{"compound": "nitrogen substituting for oxygen in amorphous indium gallium oxide with In:Ga = 1:5", "system": "O site, first coordination shell in the undefected structure: 3 Ga at 1.84, 1.85, 2.14 Å", "method": "HSE06 (relaxed in HSE06)", "remark": "a learned potential made the glass; not checked against measurements, and a related check on crystals missed; one site in one model", "transition level below conduction band (+1/0) [eV]": 1.06, "transition level below conduction band (0/-1) [eV]": 0.68, "transition level above valence band (+1/-1) [eV]": 2.39, "transition level above valence band (+1/0) [eV]": 2.20, "transition level above valence band (0/-1) [eV]": 2.58}
{"compound": "reaction SiH3N(CH3)2* → N(CH3)2* + SiH3* on Si-terminated PtSi(011) (axes b < a < c) precovered with 5.1 F per nm²", "system": "1.58 nm² of surface per periodic cell", "method": "r²SCAN+rVV10//rev-vdW-DF2", "remark": "the same calculation in rev-vdW-DF2 missed its lab check on clean surfaces' barriers; the surface itself rearranges; the layer rearranges into a higher form than its reference, and a lower one may exist; any barrier to entering the layer is left out", "energy of the transition state relative to the gas-phase reactant [eV]": 0.10}
{"compound": "gaseous Zr(NH2)3", "system": "name: triamidozirconium", "method": "G0W0@ωB97X-D3(BJ)//ωB97X-D3(BJ)", "remark": "not checked against measurements", "binding energy of occupied level 7 (counted from the highest, with levels of like energy grouped) [eV]": 25.4, "binding energy of occupied level 8 (counted from the highest, with levels of like energy grouped) [eV]": 35.1, "binding energy of occupied level 9 (counted from the highest, with levels of like energy grouped) [eV]": 36.0}
{"compound": "amorphous indium-zinc oxide (1:3 In:Zn)", "system": "Zn atom (bonded to 4 O; 2.89 Å from the defect) at interstitial H (charge -1; as H on metal; nearest metals Zn at 1.7 Å, In at 1.9 Å, Zn at 2.2 Å, In at 2.5 Å and Zn at 2.9 Å)", "method": "HSE06 on r²SCAN geometries", "remark": "such values missed their lab check; a learned potential made the glass; usually not the lowest form at this charge; the sign means little, as η is near 1", "quadrupole coupling C_Q of ⁶⁷Zn [MHz]": -16.2}
{"compound": "beta-Si3N4", "system": "P_Si–O_i center, total magnetic moment 0 μB for q = +1 and 1 μB for q = 0, metastable configuration at q = 0", "method": "DD-r²SCAN", "remark": "the pair isn't bound at some charges", "mass-weighted displacement ΔQ between the charge states (+1/0) [amu^½ Å]": 2.01, "largest displacement of an atom between the charge states (+1/0) [Å]": 0.23}
{"compound": "VN", "space_group": "Fm-3m, #225", "system": "pure shear stress on the (001) plane in the [110] direction", "method": "DFT-r2SCAN", "remark": "in r2SCAN the structure is unstable, or nearly so, even before it's strained; run without spin, though a magnetic state lies lower at the highest stress", "distance between the V-N neighbours that the load stretches most (at 17.5% shear strain) [Å]": 2.099, "distance between the V-N neighbours that the load stretches most (at 21% shear strain) [Å]": 2.118, "distance between the V-N neighbours that the load stretches most (at 24.5% shear strain) [Å]": 2.141, "distance between the V-N neighbours that the load stretches most (at 28% shear strain) [Å]": 2.166, "distance between the V-N neighbours that the load stretches most (at 31.5% shear strain) [Å]": 2.198, "distance between the V-N neighbours that the load stretches most (at 35% shear strain) [Å]": 2.235}
{"compound": "the reaction CH3OH* → CH2OH* + H* on Ru(10-15) precovered with 2.4 Me-amd per nm²", "system": "1.69 nm² cell, Me-amd: N,N'-dimethylacetamidinate", "method": "RPBE//rev-vdW-DF2", "remark": "not checked against measurements", "reaction energy (each species adsorbed separately) [eV]": 0.08}
{"compound": "Co substituting for Al at the Σ5 (210)[001] symmetric tilt grain boundary in CsCl-type NiAl", "system": "1.36 solute atoms per nm²", "method": "DFT-r2SCAN", "shortest Co-Ni distance [Å]": 2.51, "shortest Co-Al distance [Å]": 2.64, "Bader charge of the Co solute [e]": -0.29, "expansion normal to the boundary, relative to the clean one [Å]": -0.03}
{"compound": "ZrC", "space_group": "Fm-3m, #225", "system": "Ti diffusion by exchange with a vacancy, substitutional on the Zr site, paired with a Zr vacancy, chemical potentials limited by the elemental phases or spontaneous vacancy formation, competing compounds neglected", "method": "DFT-r2SCAN", "remark": "this method missed its lab check; a lower path may be missing; diffusion in real samples may be far faster", "activation energy of diffusion with equilibrium vacancies (Zr-rich) [eV]": 12.00, "activation energy of diffusion with equilibrium vacancies (C-rich) [eV]": 10.85}
{"compound": "boundary diffusion of Ti along the commensurate (coincidence) Ir(111)/3C-SiC(111) interface, Si termination", "system": "coincidence-site match of 4:3 surface cells, θ = 30°, SiC strain 1.9%, 1.9%", "method": "RPBE", "remark": "the same calculation in r2SCAN missed its lab check; an idealized interface", "activation energy including any defect formation (along [-101]) [eV]": 3.81, "activation energy including any defect formation (along [1-21]) [eV]": 3.81, "activation energy in the easiest direction minus the bulk's [eV]": -0.34, "activation energy in the easiest direction minus the bulk's, plus the segregation energy [eV]": -0.52}
{"compound": "Mg on W sites at the (211) twin boundary in C11b WSi2", "system": "solute coverage of one atom per 0.85 nm²", "method": "DFT-PBEsol", "remark": "not checked against measurements", "segregation energy from a substitutional site in bulk WSi2 (negative if bound) (most stable site) [eV]": -1.04}
{"compound": "free-standing (-111) slab of monoclinic (P21/c) ZrO2 with 6 cation layers", "system": "clean, 1 Y-for-Zr substitution and 1 H interstitial per surface cell of 44 Å², dopants in the second cation layer", "method": "LDA on r²SCAN+rVV10 geometries", "remark": "not checked against measurements", "solution energy (taking up bixbyite Y2O3 and H2O and giving off monoclinic ZrO2) [eV per Y]": -0.244, "change on doping in the vacuum-level step (face near the dopants minus far face) [eV]": 0.08}